First-principles data

crystal, space group, theory, formation energy from the elements [eV/atom]
monoclinic Cr5SBr8, C2/m, DFT (r2SCAN), -0.96
orthorhombic Sr3Co2O5Cl2, Ccce, r²SCAN+U, -2.31
BaRuO3, P63/mmc, DFT (r2SCAN), -2.02
trigonal Nb2BC, P-3m1, DFT (r2SCAN), -0.63
cubic PaOs, Pm-3m, DFT (r2SCAN), -0.15
orthorhombic ZnBe2O3, Cmcm, r²SCANh, -2.40
orthorhombic Tl2MnO4, Fddd, r²SCAN+rVV10, -1.25
orthorhombic BiFeO3, Pcca, DFT (r2SCAN), -1.48
orthorhombic La2VTe4, Pbam, DFT (PBE), -1.13
monoclinic VPS4, C2/m, r²SCAN+rVV10, -0.67
BiHgOBr, P4/nmm, r²SCAN+rVV10, -0.93
monoclinic LiLu5Ti2O12, P2_1/c, r²SCANh, -3.59